Simulation summary

Task: estimate the r²SCAN result for Zr₁₅PdSi₁₆ (C2).
Answer: cell volume per atom 18 Å3/atom

Q: What does revTPSS give for Sr₂LaPt (P4/nmm)?
A: The cell volume per atom is 40 Å3/atom.

Task: estimate the r²SCAN+U result for Li₂CrO₃ (C2/c).
Answer: cell volume per atom 10 Å3/atom

Q: What does r²SCAN+rVV10 give for Nb₃Te₂ (I4/mmm)?
A: The cell volume per atom is 23 Å3/atom.

Task: estimate the r²SCAN result for HfTi₂O₆ (Pbcn).
Answer: cell volume per atom 10 Å3/atom

Task: estimate the r²SCAN+rVV10 result for 2H-VSe2 (P63/mmc).
Answer: cell volume per atom 20 Å3/atom

Q: What does r²SCAN give for ScHfTaO₆ (P321)?
A: The cell volume per atom is 12 Å3/atom.

Q: What does r²SCAN give for La₂GaTe (Cmcm)?
A: The cell volume per atom is 32 Å3/atom.

Q: What does r²SCAN+rVV10 give for CaHf₃N₄ (I4/mmm)?
A: The cell volume per atom is 12 Å3/atom.

Task: estimate the r²SCAN result for BiSc(BO3)2 (R-3).
Answer: cell volume per atom 11 Å3/atom

Task: estimate the r²SCAN+rVV10 result for Ca4(CN2)N2 (Pnma).
Answer: cell volume per atom 15 Å3/atom

Task: estimate the r²SCAN+rVV10 result for ScOs₂ (Fd3̄m).
Answer: cell volume per atom 16 Å3/atom